r2SCAN+SOC gives Cs substituting for K in K2HfTaO6 [Fm-3m] (1 in 8) a substitution energy E_sub of 1.25 eV.